Calculated properties

HSE06 + Boltzmann transport with a constant mean free path run on orthorhombic TiIrGe (Pnma), r²SCAN meta-GGA geometry, axes labelled c, a, b from longest to shortest (remark: the same calculation in r2SCAN missed its lab check) finished: ordinary Hall effect (OHE) coefficient in a weak a-axis magnetic field at 295 K (negative for electrons) = -1.34 ×10⁻¹⁰ m³/C, low-field Hall coefficient R0 for H ∥ b at T = 295 K = 1.06 ×10⁻¹⁰ m³/C, low-field ordinary Hall coefficient RH at 295 K for B ∥ c = -0.769 ×10⁻¹⁰ m³/C, ordinary RH at 295 K (low-field limit, directional average, negative if electron-like) = -0.349 ×10⁻¹⁰ m³/C
r²SCAN run on a-InGaZnO4 obtained at a quenching rate of 270 K ps⁻¹, O atom (bonded to 2 In, 1 Ga and 1 Zn; 2.51 Å from the defect) at interstitial H (charge -1; as a hydroxyl; nearest metals Ga at 2.4 Å, In at 2.6 Å, In at 2.6 Å, Zn at 3.0 Å and Ga at 3.2 Å) (remark: not checked against measurements; a learned potential made the glass; it may ionize in a larger cell; metals trap two of the electrons, and in HSE06 such forms are almost never as stable as charge +1; includes a lasting rearrangement of the glass; without the cell's charged background, about 0.2 eV higher per unit of positive charge; with the core hole its sign may differ) finished: O 1s binding energy shift without final-state effects, relative to the O average in the defect-free film = -0.08 eV, initial-state O 1s core-level binding energy shift relative to the same atom in the defect-free structure = -0.02 eV
LC-ωPBE-D3(BJ)/SMD//B3LYP-D4 run on Si-Si bond cleavage in Si(SiH3)F2-SiH3 (a cluster model of silicon) by HCl in aqueous solution, 3 additional explicit water molecules, 1 M preassociated etchant, associative pathway (remark: this method missed its lab check; the change with temperature is unreliable) finished: decadic logarithm of the Eyring–Polanyi rate per bond in s⁻¹ at 80 °C with the pre-formed etchant complex at 1 mol dm⁻³ = -6.9
ωB97M-V//ωB97X-D3(BJ) run on gaseous RhO⁻, triplet, anion of: rhodium monoxide (remark: the singlet is spin-contaminated, so the true gap is probably about twice this) finished: electronic energy of the singlet state with respect to the triplet state = 0.33 eV
rev-vdW-DF2//r2SCAN+rVV10 run on amorphous Al2O3 with 7.2 OH/nm², reaction phenol → OPh* + H* (by O-H scission), cell footprint 1.11 nm² (remark: not checked against measurements; one patch of a glass that a learned potential made; the slab has a lower form) finished: reaction energy to the adsorbed products, relative to the separated reactants = -1.09 eV
r2SCAN-D4//ωB97X-D3(BJ) run on the gas-phase reaction Al(CH3CH(CH3)O)(CH3)2 + Si(OOH)(OSiH3)3 → Al(OOSi(OSiH3)3)(CH3)2 + CH3CH(CH3)OH, second reactant: a molecular model of a hydroperoxide; surface modeled: silica (remark: not checked against measurements; the new group bends back onto the metal, which a surface may not allow) finished: heat of reaction ΔH at 298 K = -47.3 kJ/mol
LAK on r2SCAN geometries run on a-InGaO (In:Ga = 3:1), Ga atom (bonded to 4 O; 3.23 Å from the defect) at interstitial H (charge +1; as a hydroxyl; nearest metals In at 2.5 Å, In at 2.7 Å, In at 2.7 Å, In at 2.9 Å and In at 3.0 Å) (remark: such values missed their lab check; a learned potential made the glass; includes a lasting rearrangement of the glass) finished: ⁷¹Ga quadrupolar coupling constant C_Q = 19.2 MHz
rev-vdW-DF2 run on CHCHCHCHCHC adsorbed on Ni(111) finished: total net Bader charge summed over the adsorbate atoms = -0.87 e, adsorption-induced work function change at a coverage of one adsorbate per 0.85 nm² = -0.99 eV, maximum harmonic vibrational wavenumber of the adsorbate = 3029 cm^-1
transition-state theory on r2SCAN+rVV10 run on non-crystalline Si3N4 with 4.3 surface NH2 and 4.3 surface NH per square nanometer, reaction N-H* + MoCl5 → N-MoCl4* + HCl at a full inhibitor layer of acetic acid (bound by AcOH + NH2* → C2H3O2* + NH3; 4.3 per nm²), A = 1.16 nm², P = 10 Pa (remark: not checked against measurements; a higher saddle may lie on the way; from a constrained structure, not a true saddle; its edge-sharing tetrahedra may be unusually reactive; one patch of a glass that a learned potential made; the by-product is still bonded; the slab has a lower form; with estimated vibrations) finished: log10(net TOF / s⁻¹) at 250 °C, without competing reactions = 1.9, log10(net TOF / s⁻¹) at 400 °C, without competing reactions = 1.0, log10(net TOF / s⁻¹) at 550 °C, without competing reactions = 0.5
r2SCAN+rVV10//rev-vdW-DF2 run on dissociation of SiBr2N(CH3)2* into SiBrN(CH3)2* and Br* on the Si-terminated TiSi(210) surface (lattice parameters b < c < a) (remark: the same calculation in rev-vdW-DF2 missed its lab check) finished: activation barrier relative to the adsorbed reactant = 0.01 eV
transition-state theory on optB88-vdW//r2SCAN+rVV10 run on model native oxide of Cu: Cu2O(100), bridging OH coverage 5.6 per nm², reaction OH* + Hacac → acac* + H2O (Hacac = acetylacetone (enol)), A = 1.43 nm², P = 10 Pa (remark: r2SCAN+rVV10 missed its lab check on sticking probabilities) finished: Arrhenius activation energy Ea with the adsorbed state as initial state, T = 250 °C = 0.82 eV, log10[k(250 °C)/s⁻¹] for the adsorbed precursor state reacting = 5.3, common logarithm of the rate coefficient for the reverse process (per second) at 250 °C = 10.0, log10 of the reactive sticking probability at 250 °C = -4.6
HSE06 ΔSCF on r2SCAN+rVV10 geometries run on α-cristobalite SiO2(101) with 4.9 single silanols per nm², O atom (in C3H7AlO; bonded to C and Al; accepting an H bond from O) of the adsorbed product of the step O-AlMe(OiPr)* + H → O-Al(OiPr)* + CH4 (earlier: AlMe2(OiPr) monomer binds at O-H and loses Me as CH4), coverage 0.61 per nm² (remark: not checked against measurements; the product may have lower forms) finished: chemical shift ΔEb of the O 1s photoelectron line, taking O attached to C and Al in gas-phase AlMe₂(OiPr) as zero = -0.02 eV
r2SCAN + transition-state theory with r2SCAN vibrations run on Pd2Si (P-62m), 0.2 at.% excess Si (remark: this method missed its lab check on diffusion in compounds; the vibrations may not be converged with the k-points; the crystal distorts easily, so it may depend on the cell; may be far off, as the crystal is nearly unstable; a lower path may exist) finished: log10[D_Pd (cm² s⁻¹)] for net mass transport, not tracer diffusion, at 100 °C, ⊥ c = -23.5, log10[D_Pd (cm² s⁻¹)] for net mass transport, not tracer diffusion, at 300 °C, ⊥ c = -17.7, log10[D_Pd (cm² s⁻¹)] for net mass transport, not tracer diffusion, at 400 °C, ⊥ c = -16.0, pre-exponential factor of the net-transport (non-tracer) diffusion coefficient of Pd in the basal plane = 2e-07 cm²/s
r2SCAN-D4/SMD//B3LYP-D4 with no outer waters run on the aqueous conversion of [Cd(NO3)(OH)(H2O)4] (distorted octahedral, singlet, ligand bound by 1 O) to [Cd(NO3)(OH)(H2O)2] (trigonal bipyramidal, singlet, ligand bound by 2 O), balanced by liquid water; ligand, in any protonation state: nitrate (remark: not checked against measurements) finished: standard Gibbs energy change at 25 °C = -5.4 kJ/mol
PBEsol ΔSCF on r2SCAN+rVV10 geometries run on bare (111)-oriented copper surface, O atom (bonded to O, and to 2 Cu of the surface; one of 2 alike) of intact adsorbed O2, adsorption density 1.14 nm⁻² finished: O 1s XPS peak position on a Fermi-referenced binding-energy scale calibrated with one measured line = 530.47 eV
r2SCAN-D4//ωB97X-D3(BJ) run on the gas-phase ion-pair formation e⁻ + RhCp(CO)(N2) → RhCp(CO)⁻ + N2⁺ + e⁻ (remark: not checked against measurements) finished: 0 K thermochemical limit for the reaction = 15.23 eV